Simulation summary

Formula & System & Theory & Remark & Result \\
\hline
amorphous SiO2 with 2.1 OSiMe3 and 2.1 OH per nm² & etch step (*O)3Si(OH) + HF(g) → (*O)2SiF(OH) + *OH (HF breaking the Si-O back bond), at the Si that starts bonded to O at 1.60, O at 1.61, O at 1.62 and O at 1.65 Å, whose 1.60 Å bond breaks, 1.45 nm² cell & HSE06-D3(BJ)//r2SCAN+rVV10 & not checked against measurements; one patch of a glass that a learned potential made; one site of one small amorphous model & E$_{ads}$ of the reactant (negative if bound) -0.42 eV; energy of the product state with respect to the non-interacting reactants 0.62 eV; product energy relative to the separated reactants at the best site found -0.56 eV \\
silicon (110) passivated with hydrogen except at the sites involved & reaction GeH3SiH3(g) → GeH3* + SiH3* (dissociative adsorption) at two bonded surface atoms (bare Si and bare Si), A$_{cell}$ = 1.25 nm² & rev-vdW-DF2//r2SCAN+rVV10 & not checked against measurements & E$_{ads}$ before reaction (negative = bound) -0.55 eV; ΔE from reactants at infinite separation to product -2.38 eV \\